amorphous InGaZnO4 of low density (5.24 g/cm³), O atom (bonded to 2 Ga and 1 Zn; 3.38 Å from the defect) at interstitial H (charge -1; as H on metal; nearest metals In at 1.9 Å, In at 2.1 Å, Ga at 3.1 Å, Ga at 3.1 Å and Zn at 3.4 Å) by HSE06 on r²SCAN geometries (remark: such values missed their lab check; a learned potential made the glass; usually not the lowest form at this charge) -> electric quadrupole coupling constant C_Q of the O-17 nucleus 6.13 MHz
α-cristobalite SiO2(101) with 4.9 single silanols per nm², reaction O-Hf(C5H5)(NMe2)2* + H2S → O-Hf(C5H5)(NMe2)(SH)* + HNMe2 (co-reactant's ligand exchange; following O-H* + HfCp(NMe2)3 → O-Hf(C5H5)(NMe2)2* + HNMe2; the grafted Hf is bonded to one O of the surface), 1.63 nm² cell by transition-state theory on rev-vdW-DF2//r²SCAN+rVV10 (remark: r2SCAN+rVV10 missed its lab check on barriers; a lower path may exist) -> log10 k (s⁻¹) for barrier crossing from the adsorbed state, 300 °C 7.3, log10 k (s⁻¹) for barrier crossing from the adsorbed state, 400 °C 8.1